Calculated properties

r²SCAN gives Ti8Mo2Os in No. 12 an average Bader volume per Ti atom of 12.4 Å³, an average Bader volume per Mo atom of 24.4 Å³ and an average Bader volume per Os atom of 29.9 Å³. r²SCAN predicts that LaAg2Sn2 in C2/m has an average Bader volume per La atom of 24.4 Å³, an average Bader volume per Ag atom of 21.7 Å³ and an average Bader volume per Sn atom of 27.5 Å³. r2SCAN+U gives KLaMnWO6 in No. 4 an average Bader volume per K atom of 16.7 Å³, an average Bader volume per La atom of 17.6 Å³, an average Bader volume per Mn atom of 9.7 Å³, an average Bader volume per W atom of 8.5 Å³ and an average Bader volume per O atom of 13.0 Å³. r²SCAN predicts that Li4Ba3Sn8 in No. 12 has an average Bader volume per Li atom of 4.0 Å³, an average Bader volume per Ba atom of 29.9 Å³ and an average Bader volume per Sn atom of 40.3 Å³. r²SCAN gives Ba2Zn2F9 in Pnma an average Bader volume per Ba atom of 23.2 Å³, an average Bader volume per Zn atom of 7.7 Å³ and an average Bader volume per F atom of 13.6 Å³. r²SCAN predicts that filled β-Mn-type Mo3Ni2N has an average Bader volume per Mo atom of 13.2 Å³, an average Bader volume per Ni atom of 12.3 Å³ and an average Bader volume per N atom of 8.2 Å³. r2SCAN+rVV10 gives Li2Sn5Cl12 in C2/m an average Bader volume per Li atom of 3.6 Å³, an average Bader volume per Sn atom of 23.1 Å³ and an average Bader volume per Cl atom of 31.2 Å³. r2SCAN+rVV10 gives LaSe2 (lanthanum diselenide) in No. 139 an average Bader volume per La atom of 20.6 Å³ and an average Bader volume per Se atom of 28.0 Å³. r2SCAN+rVV10 gives FrRbTe in No. 62 an average Bader volume per Fr atom of 49.5 Å³, an average Bader volume per Rb atom of 31.1 Å³ and an average Bader volume per Te atom of 65.1 Å³. r²SCAN predicts that La4FeIn in Immm has an average Bader volume per La atom of 29.1 Å³, an average Bader volume per Fe atom of 22.8 Å³ and an average Bader volume per In atom of 43.3 Å³. r²SCAN gives Zr2AlSi in P21/m an average Bader volume per Zr atom of 16.4 Å³, an average Bader volume per Al atom of 17.1 Å³ and an average Bader volume per Si atom of 25.4 Å³. r2SCAN+rVV10 predicts that SrAs in No. 71 has an average Bader volume per Sr atom of 21.6 Å³ and an average Bader volume per As atom of 43.0 Å³. r²SCAN gives ScTi in Pbcm an average Bader volume per Sc atom of 17.0 Å³ and an average Bader volume per Ti atom of 26.0 Å³. r²SCAN gives cubic carnegieite NaAlSiO4 an average Bader volume per Na atom of 9.5 Å³, an average Bader volume per Al atom of 3.5 Å³, an average Bader volume per Si atom of 2.7 Å³ and an average Bader volume per O atom of 19.5 Å³. r²SCAN predicts that La2Ag3AuSn4 in P-4m2 has an average Bader volume per La atom of 25.1 Å³, an average Bader volume per Ag atom of 22.7 Å³, an average Bader volume per Au atom of 25.7 Å³ and an average Bader volume per Sn atom of 25.5 Å³. r²SCAN predicts that AgBi2PtO6 in No. 146 has an average Bader volume per Ag atom of 18.2 Å³, an average Bader volume per Bi atom of 17.8 Å³, an average Bader volume per Pt atom of 12.6 Å³ and an average Bader volume per O atom of 13.0 Å³. r²SCAN gives CsRu2O8 in No. 166 an average Bader volume per Cs atom of 33.0 Å³, an average Bader volume per Ru atom of 11.5 Å³ and an average Bader volume per O atom of 17.9 Å³. r2SCAN+U gives Na2UCl6 in P42/mnm an average Bader volume per Na atom of 9.5 Å³, an average Bader volume per U atom of 19.1 Å³ and an average Bader volume per Cl atom of 36.1 Å³. r²SCAN gives Ca2AgSn5 in No. 121 an average Bader volume per Ca atom of 14.6 Å³, an average Bader volume per Ag atom of 24.9 Å³ and an average Bader volume per Sn atom of 31.0 Å³. r²SCAN gives Ca2BeGe2O7 in P-421m an average Bader volume per Ca atom of 12.2 Å³, an average Bader volume per Be atom of 1.4 Å³, an average Bader volume per Ge atom of 7.9 Å³ and an average Bader volume per O atom of 15.1 Å³. r²SCAN predicts that Na4Tl3CoO8 in No. 166 has an average Bader volume per Na atom of 8.1 Å³, an average Bader volume per Tl atom of 15.8 Å³, an average Bader volume per Co atom of 8.0 Å³ and an average Bader volume per O atom of 13.9 Å³. r²SCAN gives HfZrNi2Cu2In2 in No. 115 an average Bader volume per Hf atom of 13.9 Å³, an average Bader volume per Zr atom of 14.1 Å³, an average Bader volume per Ni atom of 15.8 Å³, an average Bader volume per Cu atom of 14.8 Å³ and an average Bader volume per In atom of 18.0 Å³. r²SCAN gives ordered NbW2.5Mo2.5 in No. 12 an average Bader volume per Nb atom of 13.7 Å³, an average Bader volume per W atom of 17.4 Å³ and an average Bader volume per Mo atom of 15.7 Å³. r²SCAN predicts that Zr2Rh6B in Fm-3m has an average Bader volume per Zr atom of 12.2 Å³, an average Bader volume per Rh atom of 16.4 Å³ and an average Bader volume per B atom of 5.7 Å³. r²SCAN gives Ba2PdH2S10O34 in No. 2 an average Bader volume per Ba atom of 24.0 Å³, an average Bader volume per Pd atom of 18.5 Å³, an average Bader volume per H atom of 1.2 Å³, an average Bader volume per S atom of 3.9 Å³ and an average Bader volume per O atom of 16.4 Å³. r²SCAN gives Sc3Ir4Al in No. 47 an average Bader volume per Sc atom of 9.1 Å³, an average Bader volume per Ir atom of 23.3 Å³ and an average Bader volume per Al atom of 5.4 Å³. r²SCAN predicts that Ba2GaSn2 in No. 12 has an average Bader volume per Ba atom of 31.1 Å³, an average Bader volume per Ga atom of 26.1 Å³ and an average Bader volume per Sn atom of 40.7 Å³. r²SCAN predicts that GdPt2Si2 in No. 129 has an average Bader volume per Gd atom of 16.6 Å³, an average Bader volume per Pt atom of 23.4 Å³ and an average Bader volume per Si atom of 11.6 Å³. r²SCAN predicts that CaLa2YFe in No. 123 has an average Bader volume per Ca atom of 23.1 Å³, an average Bader volume per La atom of 36.1 Å³, an average Bader volume per Y atom of 36.9 Å³ and an average Bader volume per Fe atom of 34.2 Å³. r²SCAN gives BaSr4Zn5 in P4/mmm an average Bader volume per Ba atom of 30.5 Å³, an average Bader volume per Sr atom of 22.3 Å³ and an average Bader volume per Zn atom of 36.5 Å³. r²SCAN gives V3RuRh2 in No. 65 an average Bader volume per V atom of 9.7 Å³, an average Bader volume per Ru atom of 17.3 Å³ and an average Bader volume per Rh atom of 17.4 Å³. r²SCAN gives ordered Ta0.5Nb0.5Pt7 in No. 123 an average Bader volume per Ta atom of 11.3 Å³, an average Bader volume per Nb atom of 11.2 Å³ and an average Bader volume per Pt atom of 16.1 Å³.